Simulation summary

PBE+U gives lithium silver iron oxide (LiAgFe₂O₄) in Imma a maximum site-projected spin moment of 4.260 Bohr magnetons.
DFT-LDA gives chromium manganese selenide (CrMnSe₂) in Imm2 (on the lattice of CrMnTe2) a total magnetic moment per atom of 2.1 μB/atom.
r2SCAN+rVV10 predicts that Lu₂PCl₂Br in P2/m (on the lattice of Sc2PCl2Br) has a computed Eg (direct) of 2.049 eV.
PET-OMAD-S (machine-learned potential) predicts that MgAl₂S₂Se₂ in I4₁md has a ΔHf of -1.1 eV atom⁻¹.
GGA-PBEsol gives SiGe in R3̄m a hole effective mass mh* harmonically averaged over directions of 0.101 m0.
GGA-PBE gives intermetallic TaRuCo₂ in P4/mmm a ΔHf of -0.2 eV atom⁻¹.
MACE-MPA-0 (machine-learned potential) gives lanthanum yttrium nitride (LaYN₂) in P4/mmm a mean atomic volume of 17 Å³/atom.
GW (G₀W₀@PBE) gives zinc-blende ZnS in F-43m a computed Eg (direct) of 3.417 eV. In the lab, ZnS (F-43m) shows a band gap of 3.6 eV (β, 0 K).
AM05 gives Co7Cu in C2/m (remark: doubtful: it includes the strain energy of another functional's geometry) a ΔHf of 0.1 eV atom⁻¹.
MACE-MPA-0 (machine-learned potential) gives cadmium mercury zinc selenide (CdHgZn₂Se₄) in P3m1 (+2% biaxial strain in the (11-20) plane) a mean atomic volume of 28 Å³/atom.
DFT-LDA gives GaP in P63mc (on the lattice of GaAs) a G_Hill of 48.65 GPa, a Young's modulus E in the Hill approximation of 110.1 GPa, a C11 of 120.2 GPa, a C12 of 20.35 GPa and a C13 of 8.12 GPa. Experiment gives unstrained GaP (F-43m) a Young's modulus of 142 GPa. Experiment gives unstrained GaP (zincblende, F-43m) a shear modulus of 58 GPa (isotropic polycrystal average).
PBE+D3 predicts that intermetallic MgBi₂ in P6/mmm (remark: doubtful) has a DOS near EF (about ±0.2 eV) of 0.612 states/eV per atom and an average Fermi velocity of 8.610 10⁵ m/s.
PET-OMat-S+D3(BJ) (machine-learned potential) predicts that HfZrSe4 in I-4m2 (-1.5% uniaxial strain along [001]) has a mean atomic volume of 25 Å³/atom.
PBE+D3(BJ) gives gallium aluminum nitride (Ga₂AlN₃) in P6₃mc a ΔHf of -0.9 eV atom⁻¹.
SevenNet-l3i5 (machine-learned potential) predicts that hafnium niobium oxide (HfNbO₄) in P2₁/c has a G_Hill of 73.15 GPa, a Young's modulus E in the Hill approximation of 197.2 GPa, a VRH Poisson's ratio of 0.348, a polycrystalline longitudinal sound velocity of 6.520 km/s, a transverse elastic wave velocity in the polycrystal of 3.146 km/s and an elastic-constant Debye temperature TD of 452.9 K.
GGA-PBE predicts that hafnium zirconium titanium silicide (HfZr₂TiSi₈) in Cm has a ΔHf of -0.6 eV atom⁻¹.